{"formula": "zinc-blende CdSe", "sg": "F-43m", "case": "+1.5% biaxial strain in the (111) plane", "xc": "bond-order (force field)", "strain energy Es [meV atom⁻¹]": 3.439, "⟨σ∥⟩ (tension positive) [GPa]": 1.319}
{"formula": "Y₂GaTe", "sg": "R3̄m, No. 166", "xc": "HISS", "theoretical VBM–CBM gap [eV]": 0.00}
{"formula": "Ag₂Ru₅", "sg": "I4/mmm, No. 139", "case": "in the Ag₂Cu₅ lattice", "xc": "MACE-MPA-0 (machine-learned potential)", "lowest Γ-point phonon frequency excluding acoustic modes (imaginary reported as negative) [cm⁻¹]": 95.63}
{"formula": "AlP", "sg": "P4₂/mnm, No. 136", "case": "biaxially strained by +3% in the (100) plane, cell otherwise fixed", "xc": "SG4", "strain energy Es [meV atom⁻¹]": 21.52, "⟨σ∥⟩ (tension positive) [GPa]": 5.205}
{"formula": "Ti₂TaBi", "sg": "P4/mmm, No. 123", "xc": "TM", "enthalpy of formation [eV atom⁻¹]": -0.16}
{"formula": "SnSi₄C₃Ge₂", "sg": "Cm, No. 8", "xc": "HSE12", "remark": "doubtful", "theoretical minimum direct band gap [eV]": 0.561}
{"formula": "GaAl4P5", "sg": "I-4m2", "xc": "HLE16", "average ε∞": 6.948, "orientationally averaged refractive index in the long-wavelength limit": 2.636}
{"formula": "TaRuN₂", "sg": "Pmm2, No. 25", "xc": "DFT-r2SCAN", "mean density of states in a window of roughly ±0.2 eV centred on EF [states/eV per atom]": 0.318, "Fermi-surface average of vF [10⁵ m/s]": 4.649, "isotropically averaged Drude plasma energy [eV]": 4.380, "orientationally averaged ρλ figure of merit [10⁻¹⁶ Ω m²]": 13.86}
{"formula": "KMg₄As₃", "sg": "P4/mmm, No. 123", "xc": "AM05", "lowest Γ-point phonon frequency excluding acoustic modes (imaginary reported as negative) [cm⁻¹]": 44.87}
{"formula": "Ba₂TiS₂Te₂", "sg": "I4/mmm, No. 139", "xc": "SevenNet-l3i5 (machine-learned potential)", "lowest Γ-point phonon frequency excluding acoustic modes (imaginary reported as negative) [cm⁻¹]": 17.19}
{"formula": "LaSbAs₂O₈", "sg": "I4̄, No. 82", "xc": "DFT-PBEsol", "hole effective mass mh* harmonically averaged over directions [m_0]": 1.016, "highest Γ-point phonon frequency of the simulation cell [cm⁻¹]": 781.8}
{"formula": "CaLa2TiO6", "sg": "R3", "case": "on the lattice of CaLa2HfO6", "xc": "EV93", "theoretical minimum direct band gap [eV]": 3.646}